First-principles data

crystal & space group & functional & mean distance from the W site to its 12 nearest neighbours [Å] \\
\hline
W3CuAl2 & P2/m & r²SCAN & 2.761 \\